Computed values

freestanding (111)-oriented film of cubic HfO2 (P-43m, 5 cation layers thick), at -4.5% biaxial strain, bare, held to its symmetry | r²SCAN+rVV10 (remark: not checked against measurements; keeps its phase only while its symmetry is held) | surface stress component parallel to the 6.84 Å lattice vector (positive = tensile) 4.82 N/m | surface stress τ transverse to the 6.84 Å unit-cell edge (τ > 0 tensile) 4.80 N/m | absolute value of the shear surface stress τxy with x parallel to the 6.84 Å lattice vector 0.01 N/m